rev-vdW-DF2 gives RhH(CO)4(ads) on CO-precovered Rh(111) with a CO areal density of 7.9 × 10^14 cm⁻² (surface cell area 1.01 nm²) (remark: a bond is so stretched that an adsorbate may be little more than its pieces; a ligand is bound by another atom than usual; a pose with a barely broken bond is lower; an adsorbed state may be short-lived) a net QTAIM charge on the adsorbate of -0.01 e, a ΔWF on adsorption of -0.77 eV and a top harmonic vibrational frequency of the adsorbed species of 2107 cm-1.

rev-vdW-DF2 predicts that atomic Cl adsorbed on Si-terminated NiSi2(111) precovered with 15.6 Si per nm² (1.15 nm² cell) has a net QTAIM charge on the adsorbate of -0.73 e, a ΔWF on adsorption of 0.13 eV and a top harmonic vibrational frequency of the adsorbed species of 303 cm-1.

rev-vdW-DF2 predicts that (CH3)3CNH2 adsorbate on Ru(0001) with a preadsorbed chd density of 1.9 nm⁻² (1.59 nm² cell, chd: 1,3-cyclohexadiene) has a net QTAIM charge on the adsorbate of 0.06 e, a ΔWF on adsorption of -0.32 eV and a top harmonic vibrational frequency of the adsorbed species of 3316 cm-1.

r²SCAN+rVV10 predicts that clean RuO2(110) with adsorbed CO (molecular adsorption, coverage 0.85 nm⁻²) (remark: the slab's magnetism is unchecked; the slab's magnetism is probably much exaggerated) has a net atoms-in-molecules (Bader) charge on the adsorbate of -0.09 e, an adsorbate-induced work-function shift, Δφ of 0.20 eV and an absolute Hirshfeld spin moment of the adsorbate of 0.00 μB.

rev-vdW-DF2 predicts that adsorbed Al(CH3)2 on NiAl(110) (mixed Al/Ni termination, CH3 precoverage 5.3 nm⁻²) (surface cell area 0.94 nm²) has a net QTAIM charge on the adsorbate of 0.45 e, a ΔWF on adsorption of 0.13 eV and a top harmonic vibrational frequency of the adsorbed species of 2992 cm-1.

rev-vdW-DF2 predicts that Si2H6 adsorbed on Si-terminated IrSi(011) (axes b < a < c) precovered with 4.4 PF3 per nm² (surface cell area 1.57 nm²) has a net QTAIM charge on the adsorbate of 0.04 e, a ΔWF on adsorption of 0.00 eV and a top harmonic vibrational frequency of the adsorbed species of 2165 cm-1.

rev-vdW-DF2 gives CH3 adsorbed on Mo(321) precovered with 7.2 Cl per nm² (1.11 nm² cell) a net QTAIM charge on the adsorbate of -0.39 e, a ΔWF on adsorption of -0.08 eV and a top harmonic vibrational frequency of the adsorbed species of 3006 cm-1.

rev-vdW-DF2 gives Al(N(CH3)2)Cp adsorbed on Al/Cu-terminated θ-CuAl2(101) a net QTAIM charge on the adsorbate of 0.16 e, a ΔWF on adsorption, 1.41 nm² per adsorbate of -0.78 eV and a top harmonic vibrational frequency of the adsorbed species of 3139 cm-1.

rev-vdW-DF2 predicts that SiH3Cl adsorbed on Si-terminated PtSi(011) (axes b < a < c) precovered with 4.4 PF3 per nm² (surface cell area 1.58 nm²) (remark: the layer rearranges into a lower form than its reference; the search may have missed a lower arrangement of the layer) has a net QTAIM charge on the adsorbate of 0.02 e, a ΔWF on adsorption of 0.08 eV and a top harmonic vibrational frequency of the adsorbed species of 2212 cm-1.

rev-vdW-DF2 predicts that N2O on the (111) surface of iridium precovered with 7.8 chlorine atoms per nm² (surface cell area 1.03 nm²) (remark: the search may have missed a lower arrangement of the layer) has a net QTAIM charge on the adsorbate of -0.01 e, a ΔWF on adsorption of -0.01 eV and a top harmonic vibrational frequency of the adsorbed species of 2266 cm-1.

rev-vdW-DF2 gives Ru(CO)4 adsorbed on Ru/Si-terminated CsCl-type RuSi(110) precovered with 6.2 CH3 per nm² (surface cell area 0.97 nm²) (remark: the surface itself rearranges; an adsorbed state may be short-lived) a net QTAIM charge on the adsorbate of -0.61 e, a ΔWF on adsorption of 0.29 eV and a top harmonic vibrational frequency of the adsorbed species of 1993 cm-1.

rev-vdW-DF2 predicts that the Cl adatom on I-precovered, Si-terminated Mo3Si(110) (5.9 I/nm²) (surface cell area 1.35 nm²) has a net QTAIM charge on the adsorbate of -0.74 e, a ΔWF on adsorption of 0.11 eV and a top harmonic vibrational frequency of the adsorbed species of 260 cm-1.

r²SCAN+rVV10 predicts that EtSH adsorbed on zinc-blende ZnS(110), with one H2S for each top Zn, a third of them split into SH and H (molecular adsorption, coverage 0.82 nm⁻²) (remark: at best metastable, as a reacted form is lower in r2SCAN+rVV10) has a net atoms-in-molecules (Bader) charge on the adsorbate of 0.01 e and an E_vac(after adsorption) − E_vac(before adsorption) of -0.37 eV.

rev-vdW-DF2 gives Rh(PF3) on Si-terminated MnP-type RhSi(011) (cell axes b < a < c) pre-covered with 15.2 Si/nm² (surface cell area 1.58 nm²) a net QTAIM charge on the adsorbate of -0.97 e, a ΔWF on adsorption of 0.23 eV and a top harmonic vibrational frequency of the adsorbed species of 817 cm-1.

rev-vdW-DF2 predicts that Si3H8 on C6H6-precovered (1.8 nm⁻²) Si-terminated tetragonal MoSi2(112) (surface cell area 1.65 nm²) has a net QTAIM charge on the adsorbate of -0.03 e, a ΔWF on adsorption of 0.01 eV and a top harmonic vibrational frequency of the adsorbed species of 2151 cm-1.

r²SCAN+rVV10 predicts that GaEt3 adsorbed on θ-TaN(0001), with a full layer of NH in the places of the next N (molecular adsorption, coverage 1.12 nm⁻²) (remark: an idealized termination) has a net atoms-in-molecules (Bader) charge on the adsorbate of -0.02 e and an adsorbate-induced work-function shift, Δφ of 0.12 eV.

r²SCAN+rVV10 gives RuO4 adsorbed on fluorinated rutile TiO2(110) with 5.2 terminal and 5.2 bridging F per nm² (molecular adsorption, coverage 0.87 nm⁻²) (remark: the surface is metastable, as it has a lower form) a net atoms-in-molecules (Bader) charge on the adsorbate of 0.01 e and an E_vac(after adsorption) − E_vac(before adsorption) of 0.00 eV.

rev-vdW-DF2 predicts that SiIOCH3* on Si-terminated ZrSi2(021) (c < a < b) has a net QTAIM charge on the adsorbate of -0.16 e, a ΔWF on adsorption, 0.92 nm² per adsorbate of -0.27 eV and a top harmonic vibrational frequency of the adsorbed species of 3022 cm-1.

r²SCAN+rVV10 predicts that SiHMe3 adsorbed on bare GaN(10-10) (molecular adsorption, coverage 1.01 nm⁻²) (remark: at best metastable, as a reacted form is lower in r2SCAN+rVV10) has a net atoms-in-molecules (Bader) charge on the adsorbate of 0.08 e and an E_vac(after adsorption) − E_vac(before adsorption) of -1.02 eV.

rev-vdW-DF2 predicts that CH3N(CH)CH3 adsorbed on RuAl(110) exposing both Al and Ru atoms has a net QTAIM charge on the adsorbate of -0.65 e, a ΔWF on adsorption, 1.01 nm² per adsorbate of -0.79 eV and a top harmonic vibrational frequency of the adsorbed species of 3020 cm-1.

rev-vdW-DF2 gives adsorbed CH3 on CoSi(100) (mixed Co/Si termination, PF3 precoverage 4.3 nm⁻²) (surface cell area 1.17 nm²) a net QTAIM charge on the adsorbate of -0.59 e, a ΔWF on adsorption of -0.10 eV and a top harmonic vibrational frequency of the adsorbed species of 3095 cm-1.

rev-vdW-DF2 predicts that Al(CH3)3 adsorbed on Al/Sc-terminated Al3Sc(111) precovered with 2.5 Me-amd per nm² (2.03 nm² cell, Me-amd: N,N'-dimethylacetamidinate) (remark: the layer rearranges into a higher form than its reference, and a lower one may exist) has a net QTAIM charge on the adsorbate of -0.30 e, a ΔWF on adsorption of 0.33 eV and a top harmonic vibrational frequency of the adsorbed species of 2992 cm-1.

rev-vdW-DF2 predicts that atomic H adsorbed on Al/Ir-terminated IrAl(110) precovered with 15.6 Ir per nm² (1.02 nm² cell) has a net QTAIM charge on the adsorbate of -0.12 e, a ΔWF on adsorption of -0.03 eV and a top harmonic vibrational frequency of the adsorbed species of 1422 cm-1.

r²SCAN+rVV10 predicts that Ta(NMe2)5 adsorbed on hydroxylated hexagonal La2O3(0001), with 10.0 OH per nm² (molecular adsorption, coverage 0.83 nm⁻²) (remark: one of several forms of this termination; the surface is metastable, as it has a lower form; a bond of the surface opens) has a net atoms-in-molecules (Bader) charge on the adsorbate of -0.11 e and an E_vac(after adsorption) − E_vac(before adsorption) of 0.94 eV.

r²SCAN+rVV10 gives SiH2Cl2 adsorbed on germanium (100)-(2×1) with one SH and one H on every dimer, the SH groups lined up on the same side of the row (molecular adsorption, coverage 0.78 nm⁻²) a net atoms-in-molecules (Bader) charge on the adsorbate of -0.04 e and an E_vac(after adsorption) − E_vac(before adsorption) of 0.19 eV.

rev-vdW-DF2 predicts that Al(N(CH3)2)(C2H5) on Al-terminated D0_23 ZrAl3(110) has a net QTAIM charge on the adsorbate of -0.47 e, a ΔWF on adsorption, 1.47 nm² per adsorbate of -0.31 eV and a top harmonic vibrational frequency of the adsorbed species of 2977 cm-1.

r²SCAN+rVV10 gives SiH3(NEt2) adsorbed on Si(111), with one H on each top Si atom (molecular adsorption, coverage 0.87 nm⁻²) a net atoms-in-molecules (Bader) charge on the adsorbate of 0.00 e and an E_vac(after adsorption) − E_vac(before adsorption) of -0.09 eV.

rev-vdW-DF2 predicts that adsorbed SiHCl2 on Si-terminated TaSi2(10-12) carrying 9.2 pre-adsorbed Cl per nm² (surface cell area 1.53 nm²) (remark: the surface itself rearranges; the layer rearranges into a higher form than its reference, and a lower one may exist; an adsorbed state may be short-lived; the layer has a lower arrangement that the search missed; may include a further rebuilding of the surface; the layer is metastable) has a net QTAIM charge on the adsorbate of 0.06 e, a ΔWF on adsorption of 0.00 eV and a top harmonic vibrational frequency of the adsorbed species of 2202 cm-1.

rev-vdW-DF2 gives CC(O)CHC(O)O adsorbed on Pt(111) a net QTAIM charge on the adsorbate of -0.79 e, a ΔWF on adsorption, 1.29 nm² per adsorbate of 0.31 eV and a top harmonic vibrational frequency of the adsorbed species of 3041 cm-1.

r²SCAN+rVV10 gives HfCp(NMe2)3 adsorbed on amorphous HfO2 with 6.7 F per nm² (molecular adsorption, coverage 0.84 nm⁻²) (remark: one small patch, and a learned potential made the glass; the surface is metastable, as it has a lower form) a net atoms-in-molecules (Bader) charge on the adsorbate of 0.19 e and an E_vac(after adsorption) − E_vac(before adsorption) of -1.32 eV.

rev-vdW-DF2 gives CHC(CH)N adsorbed on CoSi2(110) exposing both Co and Si atoms a net QTAIM charge on the adsorbate of -2.79 e, a ΔWF on adsorption, 1.21 nm² per adsorbate of -0.26 eV and a top harmonic vibrational frequency of the adsorbed species of 2986 cm-1.

rev-vdW-DF2 predicts that CH adsorbed on the silicon-terminated (112) face of tetragonal WSi2 already covered with 12.1 oxygen atoms per square nanometer (surface cell area 1.24 nm²) (remark: the surface itself rearranges; the layer rearranges into a higher form than its reference, and a lower one may exist; may include a further rebuilding of the surface) has a net QTAIM charge on the adsorbate of -1.07 e, a ΔWF on adsorption of 0.18 eV and a top harmonic vibrational frequency of the adsorbed species of 2909 cm-1.